Relaxed structures from a DFT study of In on Ga's site at the P core of the 90° Shockley partial in GaP (F-43m)

They can include metastable forms and reference structures, such as a clean host or a free molecule. Learned potentials proposed many of the starting structures, and made any amorphous part.

The defect in the dipole's cell (Ga287InP288, charge -3, net moment 1 μB), relaxed in r2SCAN:
576
Lattice="18.8726 -18.9398 0.0166 21.1277 18.9398 -0.0294 0 0 15.4207" pbc="T T T"
P 19.635 -16.177 0.046
Ga 21.837 -15.375 0.032
P 15.07 -13.014 0.022
P 21.745 -13.012 0.017
Ga 17.299 -12.223 0.021
P 10.552 -9.851 0.011
P 17.277 -9.856 0.013
Ga 19.508 -9.068 0.008
P 19.549 -6.705 0.006
Ga 8.264 -5.874 0.014
Ga 15.101 -5.901 0.002
Ga 21.78 -5.908 -0.001
P 8.177 -3.512 0.018
P 21.903 -3.549 -0.001
Ga 3.66 -2.753 0.031
Ga 17.502 -2.758 0
P 17.834 -0.409 -0.002
P 36.776 -0.42 0.023
P 34.075 2.724 0.02
Ga 16.004 3.605 -0.009
Ga 36.297 3.557 0.021
Ga 18.28 6.722 -0.009
P 18.298 9.074 -0.007
P 24.957 9.07 -0.016
Ga 20.508 9.867 -0.01
Ga 27.194 9.861 -0.021
P 20.47 12.225 -0.005
P 27.167 12.234 -0.016
Ga 22.682 13.021 -0.005
P 22.576 15.38 0.004
Ga 18.146 16.151 -0.008
Ga 30.642 -2.942 0.053
P 3.316 -0.397 0.103
Ga 1.07 0.398 0.086
Ga 7.594 0.397 0.057
Ga 13.381 0.589 0.233
P 31.23 -0.658 0.369
Ga 11.161 0.589 1.296
P 33.214 -0.678 1.432
P 11.772 -3.427 1.79
P 10.55 2.834 1.824
P 25.04 -12.975 1.915
Ga 13.894 -12.265 1.946
Ga 20.631 -12.228 1.943
P 13.903 -9.872 1.937
P 20.611 -9.865 1.934
P 27.215 -9.851 1.908
Ga 16.147 -9.075 1.941
Ga 22.827 -9.058 1.929
Ga 29.432 -9.121 1.918
Ga 9.436 -9.028 1.944
P 29.423 -6.791 1.92
P 16.195 -6.7 1.942
P 22.867 -6.702 1.925
P 9.45 -6.628 1.937
Ga 31.644 -6.116 1.943
Ga 18.444 -5.916 1.935
Ga 25.088 -5.909 1.916
Ga 11.709 -5.815 1.875
P 18.573 -3.552 1.939
P 25.192 -3.553 1.914
Ga 33.752 -2.95 1.86
Ga 27.418 -2.775 1.913
Ga 14.124 -2.698 1.903
Ga 20.826 -2.749 1.926
P 21.117 -0.395 1.926
P 27.675 -0.417 1.87
Ga 16.833 0.392 1.947
Ga 23.38 0.405 1.893
P 30.439 2.677 1.936
P 4.074 2.766 1.937
P 17.044 2.757 1.918
P 23.678 2.762 1.904
Ga 32.771 3.447 1.912
Ga 25.957 3.531 1.883
Ga 6.24 3.618 1.897
Ga 19.262 3.552 1.92
Ga 12.714 3.672 1.893
P 19.364 5.915 1.917
P 26.042 5.908 1.903
P 32.77 5.854 1.904
P 12.764 5.998 1.912
Ga 14.984 6.708 1.912
Ga 21.588 6.709 1.915
Ga 28.297 6.687 1.901
Ga 8.366 6.752 1.871
P 14.992 9.044 1.907
P 21.617 9.075 1.918
P 28.329 9.077 1.908
Ga 17.188 9.849 1.922
Ga 23.845 9.868 1.916
P 17.148 12.201 1.926
P 23.815 12.235 1.921
Ga 19.344 13.006 1.921
Ga 26.044 13.04 1.921
P 19.232 15.358 1.933
Ga 21.419 16.171 1.928
P 16.288 -16.206 1.979
Ga 18.504 -15.39 1.971
P 18.411 -13.025 1.95
P 31.622 -3.811 1.966
P 4.831 -3.532 1.959
Ga 7.06 -2.682 1.987
P 14.633 -0.383 1.974
Ga 29.893 0.344 1.99
Ga 4.46 0.409 2.006
Ga 37.677 0.354 2.042
P 21.08 18.527 1.956
P 6.745 -0.325 2.111
P 11.315 -0.347 3.522
Ga 26.131 -9.068 3.84
P 26.15 -6.72 3.845
P 12.811 -6.637 3.835
Ga 28.367 -5.971 3.847
P 21.905 -3.552 3.849
P 28.417 -3.625 3.845
Ga 24.141 -2.748 3.844
Ga 10.756 -2.64 3.77
P 24.416 -0.393 3.836
Ga 26.662 0.399 3.825
P 13.742 2.766 3.809
P 20.345 2.758 3.848
P 27.026 2.752 3.841
P 7.282 2.89 3.843
Ga 15.954 3.54 3.84
Ga 22.593 3.555 3.843
Ga 9.477 3.661 3.77
P 16.049 5.899 3.842
P 22.696 5.924 3.842
P 29.396 5.895 3.849
P 9.465 5.997 3.789
Ga 11.672 6.745 3.837
Ga 18.261 6.693 3.845
Ga 24.942 6.709 3.841
Ga 31.655 6.668 3.847
P 11.666 9.075 3.835
P 18.286 9.053 3.845
P 24.977 9.087 3.842
Ga 13.896 9.779 3.843
Ga 20.498 9.854 3.845
Ga 27.219 9.895 3.843
P 13.88 12.099 3.846
P 20.457 12.214 3.848
P 27.223 12.287 3.843
Ga 22.67 13.009 3.846
P 22.555 15.367 3.849
P 19.646 -16.182 3.884
Ga 21.848 -15.374 3.879
P 15.02 -13.079 3.873
P 21.746 -13.014 3.866
Ga 17.261 -12.261 3.872
Ga 23.95 -12.211 3.855
P 10.551 -9.867 3.87
P 17.262 -9.886 3.864
P 23.921 -9.855 3.853
Ga 19.496 -9.085 3.86
Ga 12.784 -9.034 3.856
P 19.548 -6.72 3.857
Ga 15.077 -5.878 3.867
Ga 21.778 -5.911 3.852
Ga 8.338 -5.771 3.872
P 34.818 -3.58 3.876
P 15.176 -3.507 3.874
P 8.361 -3.357 3.879
Ga 30.618 -2.879 3.865
Ga 3.634 -2.765 3.875
Ga 17.469 -2.744 3.863
P 30.835 -0.544 3.875
P 3.298 -0.406 3.88
P 17.808 -0.395 3.916
P 36.443 -0.447 3.878
In 33.343 0.244 3.888
Ga 1.059 0.39 3.878
Ga 13.527 0.387 3.884
Ga 20.059 0.4 3.874
P 33.902 2.734 3.862
Ga 29.32 3.517 3.855
Ga 36.218 3.469 3.858
Ga 16.033 12.996 3.85
Ga 18.122 16.208 3.853
Ga 7.736 0.585 4.107
Ga 9.952 0.582 5.167
Ga 37.678 0.352 5.716
P 10.522 2.829 5.68
Ga 12.725 3.581 5.744
Ga 8.367 6.739 5.73
P 16.285 -16.207 5.799
Ga 18.504 -15.394 5.798
P 18.41 -13.028 5.795
P 25.036 -12.977 5.794
Ga 13.89 -12.268 5.797
Ga 20.63 -12.23 5.791
P 13.902 -9.876 5.78
P 20.608 -9.866 5.787
P 27.215 -9.861 5.763
Ga 16.147 -9.082 5.787
Ga 22.825 -9.059 5.777
Ga 29.428 -9.117 5.775
Ga 9.435 -9.031 5.797
P 29.419 -6.791 5.775
P 16.199 -6.711 5.78
P 22.862 -6.702 5.779
P 9.448 -6.633 5.797
Ga 31.639 -6.112 5.777
Ga 18.447 -5.923 5.782
Ga 25.084 -5.909 5.773
Ga 11.705 -5.818 5.78
P 31.61 -3.809 5.769
P 4.808 -3.556 5.79
P 18.578 -3.562 5.777
P 25.183 -3.553 5.776
P 11.759 -3.426 5.779
Ga 20.829 -2.757 5.776
Ga 27.409 -2.776 5.772
Ga 7.022 -2.696 5.787
Ga 14.081 -2.678 5.823
P 21.138 -0.404 5.783
P 27.642 -0.417 5.788
Ga 29.865 0.337 5.753
Ga 4.3 0.399 5.829
Ga 16.672 0.4 5.836
Ga 23.378 0.408 5.779
P 30.429 2.671 5.78
P 4.063 2.768 5.791
P 17.021 2.753 5.777
P 23.676 2.764 5.78
Ga 32.761 3.444 5.808
Ga 19.252 3.541 5.773
Ga 25.952 3.536 5.797
Ga 6.24 3.616 5.79
P 12.752 5.935 5.754
P 19.359 5.907 5.771
P 26.04 5.912 5.78
P 32.766 5.851 5.794
Ga 14.968 6.689 5.771
Ga 21.584 6.702 5.771
Ga 28.296 6.685 5.795
P 14.984 9.031 5.778
P 21.614 9.067 5.771
P 28.328 9.076 5.78
Ga 17.183 9.843 5.769
Ga 23.841 9.859 5.77
P 17.146 12.198 5.772
P 23.807 12.224 5.769
Ga 19.343 13.008 5.775
Ga 26.033 13.024 5.766
P 19.233 15.362 5.772
Ga 21.423 16.176 5.774
P 21.105 18.535 5.773
Ga 33.734 -2.939 5.886
P 6.487 -0.381 5.86
P 14.377 -0.325 5.944
P 33.164 -0.676 6.344
P 31.167 -0.653 7.412
P 9.797 -0.371 7.373
Ga 10.403 -2.665 7.618
Ga 9.492 3.636 7.623
P 19.636 -16.178 7.729
Ga 21.837 -15.376 7.728
P 15.064 -13.018 7.723
P 21.744 -13.013 7.719
Ga 17.294 -12.226 7.722
Ga 23.94 -12.185 7.709
P 10.549 -9.855 7.73
P 17.273 -9.858 7.719
P 23.917 -9.838 7.706
Ga 12.794 -9.056 7.709
Ga 19.505 -9.071 7.715
Ga 26.133 -9.064 7.691
P 12.839 -6.674 7.687
P 19.545 -6.709 7.714
P 26.152 -6.72 7.697
Ga 28.368 -5.964 7.698
Ga 8.265 -5.874 7.726
Ga 15.099 -5.903 7.71
Ga 21.775 -5.911 7.709
P 21.892 -3.553 7.708
P 28.404 -3.625 7.702
P 8.178 -3.512 7.727
P 15.226 -3.542 7.705
Ga 30.614 -2.941 7.679
Ga 3.662 -2.753 7.729
Ga 17.499 -2.759 7.709
Ga 24.126 -2.749 7.709
P 17.829 -0.41 7.71
P 24.406 -0.399 7.713
P 36.732 -0.419 7.727
Ga 1.071 0.397 7.734
Ga 20.066 0.398 7.702
P 27.055 2.71 7.724
P 34.061 2.72 7.706
P 7.332 2.781 7.697
P 20.335 2.755 7.704
P 13.811 2.888 7.699
Ga 29.37 3.439 7.743
Ga 16.005 3.604 7.704
Ga 22.583 3.551 7.711
Ga 36.287 3.553 7.693
P 29.416 5.848 7.728
P 16.076 5.945 7.702
P 22.685 5.918 7.703
P 9.46 5.976 7.654
Ga 11.672 6.724 7.678
Ga 18.281 6.72 7.697
Ga 24.929 6.7 7.71
Ga 31.655 6.685 7.717
P 11.665 9.06 7.681
P 18.299 9.073 7.696
P 24.957 9.071 7.704
Ga 13.882 9.806 7.704
Ga 20.509 9.866 7.698
Ga 27.195 9.86 7.71
P 13.862 12.142 7.714
P 20.47 12.224 7.698
P 27.168 12.233 7.701
Ga 16.058 12.935 7.725
Ga 22.683 13.02 7.697
P 22.578 15.379 7.695
Ga 18.133 16.154 7.71
P 34.861 -3.667 7.784
P 3.317 -0.398 7.787
Ga 26.679 0.335 7.79
Ga 7.595 0.396 7.762
Ga 34.516 0.38 7.892
Ga 13.382 0.59 7.943
Ga 11.16 0.59 9.006
P 11.771 -3.427 9.5
P 10.548 2.836 9.535
P 25.042 -12.972 9.622
Ga 20.642 -12.222 9.646
P 20.613 -9.861 9.641
P 13.921 -9.844 9.645
P 27.223 -9.844 9.615
Ga 16.163 -9.057 9.649
Ga 22.827 -9.062 9.638
Ga 29.445 -9.105 9.623
P 29.438 -6.773 9.624
P 22.86 -6.709 9.634
P 9.449 -6.627 9.65
Ga 18.449 -5.909 9.645
Ga 25.079 -5.922 9.626
Ga 11.709 -5.816 9.585
P 25.177 -3.578 9.622
P 18.571 -3.548 9.65
Ga 14.123 -2.699 9.614
Ga 20.824 -2.748 9.64
Ga 27.381 -2.743 9.624
P 27.902 -0.483 9.573
Ga 23.358 0.399 9.644
Ga 37.814 0.413 9.631
P 30.673 2.633 9.615
P 4.069 2.769 9.639
P 17.041 2.753 9.63
P 23.685 2.758 9.638
Ga 19.257 3.55 9.634
Ga 32.908 3.511 9.636
Ga 6.238 3.62 9.603
Ga 12.712 3.674 9.604
P 19.362 5.912 9.625
P 26.046 5.905 9.638
P 32.831 5.895 9.631
P 12.762 6.001 9.624
Ga 14.981 6.714 9.628
Ga 21.584 6.712 9.629
Ga 8.369 6.758 9.579
P 14.99 9.052 9.63
P 21.617 9.077 9.627
P 28.334 9.061 9.638
Ga 17.197 9.83 9.633
Ga 23.842 9.874 9.629
P 17.17 12.174 9.642
P 23.816 12.241 9.628
Ga 19.357 13.003 9.629
Ga 26.043 13.047 9.631
P 19.257 15.36 9.631
Ga 21.444 16.169 9.625
P 21.157 18.532 9.632
P 16.318 -16.168 9.655
Ga 18.532 -15.372 9.658
P 18.426 -13.01 9.65
Ga 13.936 -12.225 9.655
Ga 9.435 -9.026 9.661
P 16.2 -6.687 9.651
Ga 31.639 -6.001 9.652
P 31.605 -3.663 9.672
P 4.831 -3.526 9.664
Ga 33.754 -2.8 9.685
Ga 7.06 -2.679 9.694
P 14.629 -0.384 9.686
P 21.101 -0.394 9.65
Ga 31.19 0.28 9.692
Ga 4.457 0.413 9.7
Ga 16.828 0.39 9.66
Ga 25.977 3.525 9.653
Ga 28.31 6.66 9.658
P 33.504 -0.439 9.798
P 6.742 -0.322 9.815
P 11.31 -0.346 11.233
Ga 26.125 -9.086 11.549
P 12.813 -6.631 11.546
P 28.351 -3.706 11.537
Ga 24.143 -2.747 11.548
Ga 10.754 -2.64 11.48
P 24.469 -0.405 11.536
Ga 26.78 0.288 11.469
P 27.118 2.674 11.546
P 13.738 2.765 11.52
Ga 9.474 3.667 11.48
P 9.466 6.005 11.5
Ga 11.672 6.758 11.548
P 11.668 9.091 11.546
P 19.645 -16.17 11.591
Ga 21.85 -15.373 11.588
P 15.091 -12.997 11.582
P 21.747 -13.014 11.576
Ga 17.316 -12.214 11.582
Ga 23.95 -12.217 11.565
P 10.558 -9.864 11.58
P 17.288 -9.85 11.574
P 23.915 -9.865 11.563
Ga 19.516 -9.065 11.57
Ga 12.792 -9.026 11.566
P 26.131 -6.751 11.553
P 19.556 -6.705 11.567
Ga 28.345 -6.016 11.552
Ga 15.081 -5.873 11.578
Ga 21.784 -5.905 11.561
Ga 8.336 -5.766 11.582
P 34.872 -3.619 11.576
P 15.176 -3.504 11.586
P 21.908 -3.549 11.559
P 8.358 -3.352 11.59
Ga 30.508 -2.88 11.601
Ga 3.644 -2.759 11.583
Ga 17.47 -2.743 11.576
P 3.318 -0.399 11.588
P 17.801 -0.394 11.631
P 36.822 -0.396 11.58
Ga 1.092 0.408 11.58
Ga 13.522 0.387 11.596
Ga 20.049 0.401 11.594
Ga 34.621 0.442 11.577
P 20.339 2.759 11.562
P 34.112 2.772 11.57
P 7.277 2.895 11.553
Ga 29.474 3.335 11.571
Ga 15.95 3.537 11.551
Ga 22.586 3.557 11.556
Ga 36.329 3.58 11.565
P 29.453 5.785 11.563
P 16.048 5.896 11.551
P 22.691 5.928 11.555
Ga 18.262 6.683 11.554
Ga 24.934 6.719 11.554
Ga 31.677 6.672 11.558
P 18.295 9.037 11.554
P 24.974 9.097 11.554
Ga 13.887 9.827 11.551
Ga 20.501 9.853 11.555
Ga 27.218 9.903 11.553
P 13.872 12.164 11.552
P 20.468 12.213 11.556
P 27.22 12.295 11.553
Ga 16.062 12.971 11.557
Ga 22.677 13.014 11.555
P 22.568 15.373 11.556
Ga 18.158 16.172 11.558
P 30.251 -0.568 11.737
Ga 7.726 0.589 11.817
Ga 9.945 0.583 12.878
P 27.864 -0.507 13.379
P 33.602 -0.439 13.41
P 10.518 2.831 13.39
Ga 25.983 3.522 13.443
Ga 8.371 6.747 13.444
P 16.321 -16.169 13.536
Ga 18.535 -15.375 13.529
P 18.428 -13.01 13.514
P 25.038 -12.973 13.507
Ga 13.943 -12.219 13.507
Ga 20.644 -12.223 13.508
P 20.614 -9.861 13.5
P 13.926 -9.841 13.492
P 27.225 -9.85 13.476
Ga 16.168 -9.059 13.5
Ga 22.828 -9.061 13.489
Ga 29.44 -9.094 13.492
Ga 9.435 -9.028 13.5
P 29.439 -6.762 13.489
P 16.209 -6.694 13.493
P 22.86 -6.707 13.49
P 9.447 -6.63 13.506
Ga 31.65 -6.017 13.495
Ga 18.456 -5.912 13.494
Ga 25.079 -5.923 13.481
Ga 11.705 -5.817 13.492
P 31.629 -3.685 13.494
P 18.585 -3.554 13.49
P 25.174 -3.577 13.48
P 4.805 -3.549 13.505
P 11.758 -3.425 13.49
Ga 20.838 -2.751 13.486
Ga 27.389 -2.783 13.452
Ga 33.773 -2.809 13.479
Ga 7.021 -2.692 13.501
Ga 14.08 -2.678 13.535
P 21.155 -0.401 13.489
Ga 16.668 0.399 13.55
Ga 23.406 0.399 13.457
Ga 37.84 0.412 13.524
P 30.704 2.639 13.535
P 4.058 2.772 13.509
P 17.017 2.751 13.487
P 23.695 2.76 13.471
Ga 19.246 3.542 13.484
Ga 32.925 3.526 13.505
Ga 6.237 3.619 13.504
Ga 12.721 3.583 13.454
P 12.75 5.938 13.463
P 19.356 5.907 13.485
P 26.049 5.903 13.468
P 32.84 5.906 13.488
Ga 14.964 6.693 13.473
Ga 21.579 6.707 13.479
Ga 28.311 6.665 13.459
P 14.984 9.037 13.471
P 21.612 9.071 13.482
P 28.333 9.064 13.471
Ga 17.193 9.823 13.475
Ga 23.837 9.867 13.48
P 17.171 12.17 13.469
P 23.806 12.231 13.483
Ga 19.359 13.003 13.483
Ga 26.031 13.032 13.476
P 19.263 15.363 13.485
Ga 21.452 16.174 13.491
P 21.2 18.542 13.507
P 6.481 -0.377 13.578
Ga 31.366 0.309 13.584
Ga 4.292 0.403 13.554
P 14.373 -0.326 13.655
P 9.794 -0.37 15.085
Ga 10.402 -2.664 15.33
Ga 26.756 0.352 15.278
Ga 34.577 0.388 15.313
Ga 9.491 3.636 15.335
Ga 23.941 -12.183 15.424
P 23.92 -9.835 15.419
Ga 12.797 -9.053 15.422
Ga 26.136 -9.059 15.403
P 12.841 -6.672 15.4
P 26.158 -6.713 15.409
Ga 28.375 -5.953 15.415
P 34.874 -3.674 15.378
P 28.42 -3.607 15.402
P 15.228 -3.54 15.417
Ga 24.14 -2.746 15.402
P 24.46 -0.398 15.384
Ga 20.074 0.398 15.403
P 27.08 2.721 15.372
P 7.331 2.782 15.409
P 20.338 2.756 15.408
P 13.81 2.887 15.408
Ga 29.395 3.453 15.387
Ga 22.586 3.551 15.394
P 16.075 5.946 15.405
P 22.686 5.918 15.404
P 29.422 5.858 15.391
P 9.46 5.977 15.366
Ga 11.671 6.725 15.389
Ga 24.93 6.699 15.395
Ga 31.662 6.692 15.4
P 11.665 9.062 15.395
Ga 13.885 9.8 15.397
P 13.87 12.132 15.399
Ga 16.065 12.929 15.39
